First-principles data

LuSeH (P-6m2) by SCAN => E_onset (α = 10 μm⁻¹) 3.327 eV, reflectance at 589 nm 28.35 %, index of refraction at 589 nm 3.278, imaginary part of the refractive index at 589 nm 0.030, index of refraction at 193 nm 2.236, imaginary part of the refractive index at 193 nm 2.410
Mg2 O4 Si1 (P-3m1), under uniaxial strain of -2.25% in the [1-100] direction, other dimensions fixed by DFT (PBEsol) => E_onset (α = 10 μm⁻¹) 6.045 eV, reflectance at 589 nm 7.291 %, index of refraction at 589 nm 1.740, imaginary part of the refractive index at 589 nm 0.000, index of refraction at 193 nm 2.005, imaginary part of the refractive index at 193 nm 0.183 [measured: unstrained Mg2 O4 Si1 (forsterite): refractive index = 1.67 (at 589 nm, single value for birefringent crystal)]
cubic antiperovskite Ca3GeO, at a pressure of 4 GPa by LAK => E_onset (α = 10 μm⁻¹) 1.158 eV, reflectance at 589 nm 32.72 %, index of refraction at 589 nm 3.196, imaginary part of the refractive index at 589 nm 1.182, index of refraction at 193 nm 1.141, imaginary part of the refractive index at 193 nm 1.566
Bi1 Li2 O6 Ta1 (R3), shear strain of +4.5% between the [0001] and [11-20] directions by DD-RSH-CAM => E_onset (α = 10 μm⁻¹) 4.271 eV, reflectance at 589 nm 13.83 %, index of refraction at 589 nm 2.184, imaginary part of the refractive index at 589 nm 0.000, index of refraction at 193 nm 1.927, imaginary part of the refractive index at 193 nm 0.547
Al3 B3 N3 P2 Sb1 (P31m) by TASK => E_onset (α = 10 μm⁻¹) 3.265 eV, reflectance at 589 nm 23.36 %, index of refraction at 589 nm 2.869, imaginary part of the refractive index at 589 nm 0.070, index of refraction at 193 nm 2.330, imaginary part of the refractive index at 193 nm 1.554
As1 H1 Sr1 (R3m), ε_biax = +1.5% in the (0001) plane, all other strains zero by HSE06 hybrid DFT => E_onset (α = 10 μm⁻¹) 2.605 eV, reflectance at 589 nm 22.14 %, index of refraction at 589 nm 2.778, imaginary part of the refractive index at 589 nm 0.001, index of refraction at 193 nm 2.243, imaginary part of the refractive index at 193 nm 1.588
Cu2 Ge1 S4 Zn1 (Ama2), (001)-plane biaxial strain: -3% by DFT (PBEsol) => E_onset (α = 10 μm⁻¹) 1.378 eV, reflectance at 589 nm 29.38 %, index of refraction at 589 nm 3.132, imaginary part of the refractive index at 589 nm 0.816, index of refraction at 193 nm 2.314, imaginary part of the refractive index at 193 nm 2.089 [measured: unstrained Cu2 Ge1 S4 Zn1 (phase not stated): refractive index = 2.65 (at 886 nm, at photon energy 1.4 eV)]
O8 Pd2 Pt1 Zn2 (C2/m) by DFT (PBEsol) => E_onset (α = 10 μm⁻¹) 1.691 eV, reflectance at 589 nm 32.01 %, index of refraction at 589 nm 3.267, imaginary part of the refractive index at 589 nm 1.007, index of refraction at 193 nm 1.181
Ba2CuInO3S (P4/nmm), +1.5% shear strain between [110] and [001] by r2SCAN meta-GGA => E_onset (α = 10 μm⁻¹) 2.945 eV, reflectance at 589 nm 17.53 %, index of refraction at 589 nm 2.429, imaginary part of the refractive index at 589 nm 0.149, index of refraction at 193 nm 2.555, imaginary part of the refractive index at 193 nm 1.018
α-TeO2 (P41212), ε_biax = +3% in the (001) plane, all other strains zero by LAK => E_onset (α = 10 μm⁻¹) 3.865 eV, reflectance at 589 nm 15.26 %, index of refraction at 589 nm 2.282, imaginary part of the refractive index at 589 nm 0.000, index of refraction at 193 nm 1.828, imaginary part of the refractive index at 193 nm 1.345 [measured: unstrained TeO2 (P41212): refractive index = 2.26 (at 633 nm)]
Co1 H6 Na1 Rb2 (P-3m1), shear strain of +3.6% between the [0001] and [1-100] directions by HSE06 hybrid DFT => E_onset (α = 10 μm⁻¹) 5.064 eV, reflectance at 589 nm 6.525 %, index of refraction at 589 nm 1.686, imaginary part of the refractive index at 589 nm 0.000, index of refraction at 193 nm 1.554, imaginary part of the refractive index at 193 nm 0.694
Gd2 Nb1 O8 Ta1 (P2) by DFT (PBEsol) => E_onset (α = 10 μm⁻¹) 3.949 eV, reflectance at 589 nm 17.43 %, index of refraction at 589 nm 2.433, imaginary part of the refractive index at 589 nm 0.000, index of refraction at 193 nm 2.412, imaginary part of the refractive index at 193 nm 1.011